Calculated properties

Within PBEsol at r2SCAN's lattice, an O interstitial neighboring Hf at the La position (O_i–Hf_La) in hexagonal lanthana [No. 164] (charge state -1, pseudo-C3v symmetry lowered to C3) (remark: the structure may be metastable in r2SCAN) is found to have a bond length O-Hf (at the defect) of 1.945 Å.